Calculated properties

trigonal WZrSe2Te2 [P3m1, No. 156] / rVV10 / formation energy per atom: -0.51 eV/atom
orthorhombic Ge2SnSiO8 [Pmmm, No. 47] / LAK (remark: doubtful: it includes the strain energy of another functional's geometry) / formation energy per atom: -2.03 eV/atom
orthorhombic Sr2YInSe5 [Cmc21, No. 36] / LDA (remark: doubtful: it includes the strain energy of another functional's geometry) / formation energy per atom: -1.73 eV/atom
trigonal TaMoS2Se2 [P3m1, No. 156] / optB88-vdW (remark: doubtful: it includes the strain energy of another functional's geometry) / formation energy per atom: -0.91 eV/atom
TiMo2ReTe8 [P-6m2] / r²SCAN (remark: doubtful: it includes the strain energy of another functional's geometry) / formation energy per atom: -0.29 eV/atom
Hf3NbN4 [P4/mmm] / WC (remark: doubtful: it includes the strain energy of another functional's geometry) / formation energy per atom: -1.70 eV/atom
tetragonal InAuSb2 [P-4m2, No. 115] / LDA / formation energy per atom: 0.19 eV/atom
cubic NiCo2S4 [Fd-3m, No. 227] / r²SCAN / formation energy per atom: -0.56 eV/atom
monoclinic Mn2Te3O8 [C2/c, No. 15] / PBE+U / formation energy per atom: -1.74 eV/atom
monoclinic Al3PAs2 [Cc, No. 9] / WC / formation energy per atom: -0.50 eV/atom
hexagonal In3Br2I [P-6m2, No. 187] / MS2 (remark: doubtful: it includes the strain energy of another functional's geometry) / formation energy per atom: -0.50 eV/atom
monoclinic LaAsS3 [P21/m, No. 11] / PET-MAD-S 1.6 (machine-learned potential) / formation energy per atom: -1.40 eV/atom